Simulation summary

r2SCAN+rVV10 run on La₄Si₄I₃ (C2/m) finished: B_0 = 47 GPa
r2SCAN run on MnV₈ (I4/mmm) finished: B_0 = 142 GPa
r2SCAN run on Pt₃CoY₂Si₄ (P-4m2) finished: B_0 = 159 GPa
r2SCAN run on tetragonal LaOCl (P4/nmm) finished: B_0 = 76 GPa
r2SCAN run on Hf8C4N (R-3m) finished: B_0 = 180 GPa
r2SCAN run on Zn₉Ru₂Ca₃ (Immm) finished: B_0 = 66 GPa
r2SCAN+rVV10 run on SnIn₂Se₅ (P1) finished: B_0 = 19 GPa
r2SCAN+rVV10 run on VTaCu₆Te₈ (P-4m2) finished: B_0 = 38 GPa
r2SCAN run on Ga₆Pt₄Ba (P-6m2) finished: B_0 = 126 GPa
r2SCAN+rVV10 run on Sr₂BaAs (R3m) finished: B_0 = 15 GPa
r2SCAN run on maghrebite (MgAl₂(AsO₄)₂(OH)₂·8H₂O) finished: B_0 = 57 GPa
r2SCAN run on Al₆Au₂Ca₂Si₃ (I4mm) finished: B_0 = 87 GPa
r2SCAN run on ordered CaMg₂.₅Zn₂.₅ (Pmmm) finished: B_0 = 46 GPa
r2SCAN run on LaAu2Ga2 (I4/mmm) finished: B_0 = 100 GPa
r2SCAN run on HfCa₇N₆ (Ibam) finished: B_0 = 85 GPa
r2SCAN run on Mn₂CrV (P4/mmm) finished: B_0 = 97 GPa